4H-CSi, defect pair of a silicon vacancy and a substitutional vanadium impurity at the silicon site by DFT-HSE06 (remark: V_Si–v_Si(0) can rearrange into a lower defect; V_Si–v_Si can rearrange into a lower defect; another spin is within 0.1 eV) → net spin magnetic moment m_s at defect charge 0 1 Bohr magnetons
monoclinic AlGaO3, F_O defect, most favourable growth environment for this defect, position 4i, (x, y, z) = (0.17, 0, 0.62) by r2SCAN with HSE06 band edges (remark: further charges may be stable) → formation energy in the +1 charge state with the Fermi level at the valence band maximum -2.51 eV, formation energy in the -1 charge state with the Fermi level at the valence band maximum 7.66 eV